Computed values

When Ag2CuAsSe4 [I-4] is calculated with PBEsol with ACBN0's U's, the average ACBN0 Hubbard U on the p orbitals of the most electronegative anion is 1.7 eV.